Computed values

According to ωB97M-V/SMD//B3LYP-D4 with no outer waters, the aqueous conversion of [Ti(C2H3O2)(H2O)5]²⁺ (pentagonal bipyramidal, doublet, ligand bound by 2 carboxyl O) to [Ti(C2H3O2)(H2O)6]²⁺ (square antiprismatic, doublet, ligand bound by 2 carboxyl O) (balanced by liquid water; ligand, in any protonation state: acetate) (remark: not checked against measurements) has a change in standard Gibbs free energy at 25 °C of 23.7 kJ/mol. According to ωB97M-V/SMD//B3LYP-D4 with 12 explicit outer waters and a learned potential's vibrations, the aqueous conversion of [Mo(C6H4O2)(OH)2(H2O)2] (octahedral, triplet, ligand bound by 2 phenolic O) to [MoO(C6H4O2)(H2O)3] (octahedral, singlet, ligand bound by 2 phenolic O) (balanced by liquid water; ligand, in any protonation state: catecholate) (remark: not checked against measurements; unsure by about 10 kJ/mol) has a change in standard Gibbs free energy at 25 °C of 8.0 kJ/mol. According to r2SCAN-D4/SMD//B3LYP-D4 with no outer waters, the aqueous conversion of [Cu(CN)2(H2O)]⁻ (T-shaped, singlet, ligand bound by 2 C) to [Cu(CN)2(H2O)2]⁻ (seesaw, singlet, ligand bound by 2 C) (balanced by liquid water; ligand, in any protonation state: cyanide) (remark: not checked against measurements) has a change in standard Gibbs free energy at 25 °C of 7.2 kJ/mol. According to r2SCAN-D4/SMD//B3LYP-D4 with no outer waters, the aqueous conversion of [Hf(C3H2O4)(OH)(H2O)5]⁺ (square antiprismatic, singlet, ligand bound by 2 carboxyl O) to [Hf(C3H2O4)(OH)(H2O)3]⁺ (octahedral, singlet, ligand bound by 2 carboxyl O) (balanced by liquid water; ligand, in any protonation state: malonate) (remark: not checked against measurements) has a change in standard Gibbs free energy at 25 °C of -9.7 kJ/mol. According to ωB97M-V/SMD//B3LYP-D4 with 12 explicit outer waters and a learned potential's vibrations, the aqueous conversion of [Ge(C4H5O5)(OH)3] (trigonal bipyramidal, singlet, ligand bound by 1 alcohol O and 1 carboxyl O, protonated at carboxyl O ×2) to [Ge(C4H4O5)(OH)2(H2O)] (trigonal bipyramidal, singlet, ligand bound by 1 alcohol O and 1 carboxyl O, protonated at carboxyl O) (balanced by liquid water; ligand, in any protonation state: L-malate) (remark: not checked against measurements; unsure by about 10 kJ/mol) has a change in standard Gibbs free energy at 25 °C of 2.0 kJ/mol. At the LC-ωPBE-D3(BJ)/SMD//B3LYP-D4 with no outer waters level, the aqueous conversion of [Zr(C3H6NO3)(OH)3(H2O)] (distorted octahedral, singlet, ligand bound by 1 amine N and 1 carboxyl O, protonated at alcohol O) to [Zr(C3H6NO3)(OH)3] (octahedral, singlet, ligand bound by 1 alcohol OH, 1 amine N and 1 carboxyl O, protonated at coordinated alcohol O) (balanced by liquid water; ligand, in any protonation state: L-serinate) (remark: not checked against measurements) shows a change in standard Gibbs free energy at 25 °C of -5.5 kJ/mol. At the LC-ωPBE-D3(BJ)/SMD//B3LYP-D4 with no outer waters level, the aqueous conversion of [Ag(C10H12N2O8)(H2O)]³⁻ (roughly trigonal bipyramidal, singlet, ligand bound by 2 amine N and 2 carboxyl O) to [Ag(C10H12N2O8)]³⁻ (trigonal bipyramidal, singlet, ligand bound by 2 amine N and 3 carboxyl O) (balanced by liquid water; ligand, in any protonation state: ethylenediaminetetraacetate) (remark: not checked against measurements) shows a change in standard Gibbs free energy at 25 °C of -6.7 kJ/mol. At the LC-ωPBE-D3(BJ)/SMD//B3LYP-D4 with no outer waters level, the aqueous conversion of [MoO(H3SiO4)(OH)2(H2O)2] (distorted octahedral, doublet, ligand bound by 1 O, protonated at O ×3) to [MoO(H3SiO4)(OH)2(H2O)] (trigonal bipyramidal, doublet, ligand bound by 1 O, protonated at O ×3) (balanced by liquid water; ligand, in any protonation state: silicate) (remark: not checked against measurements) shows a change in standard Gibbs free energy at 25 °C of -9.9 kJ/mol. According to PBE0-D3(BJ)/SMD//B3LYP-D4 with no outer waters, the aqueous conversion of [Ba(C3H2O4)(H2O)8] (tricapped trigonal prismatic, singlet, ligand bound by 1 carboxyl O) to [Ba(C3H2O4)(H2O)6] (dodecahedral, singlet, ligand bound by 2 carboxyl O) (balanced by liquid water; ligand, in any protonation state: malonate) (remark: not checked against measurements) has a change in standard Gibbs free energy at 25 °C of -15.5 kJ/mol. At the PBE0-D3(BJ)/SMD//B3LYP-D4 with no outer waters level, the aqueous conversion of [Pb(CH2N5)(OH)(H2O)3] (roughly square pyramidal, singlet, ligand bound by 1 ring N) to [Pb(CH2N5)(OH)(H2O)] (trigonal pyramidal, singlet, ligand bound by 1 ring N) (balanced by liquid water; ligand, in any protonation state: 5-aminotetrazolate) (remark: not checked against measurements) shows a change in standard Gibbs free energy at 25 °C of -10.5 kJ/mol. According to PBE0-D3(BJ)/SMD//B3LYP-D4 with no outer waters, the aqueous conversion of [Nb(C6H4O2)(C6H5O2)(OH)2(H2O)] (distorted octahedral, singlet, ligand bound by 3 phenolic O, protonated at phenolic O) to [Nb(C6H4O2)2(OH)(H2O)2] (pentagonal bipyramidal, singlet, ligand bound by 4 phenolic O) (balanced by liquid water; ligand, in any protonation state: catecholate) (remark: not checked against measurements) has a change in standard Gibbs free energy at 25 °C of 12.1 kJ/mol. According to LC-ωPBE-D3(BJ)/SMD//B3LYP-D4 with no outer waters, the aqueous conversion of [Y(SO4)(OH)(H2O)6] (dodecahedral, singlet, ligand bound by 1 sulfuryl O) to [Y(SO4)(OH)(H2O)4] (pentagonal bipyramidal, singlet, ligand bound by 2 sulfuryl O) (balanced by liquid water; ligand, in any protonation state: sulfate) (remark: not checked against measurements) has a change in standard Gibbs free energy at 25 °C of -8.5 kJ/mol.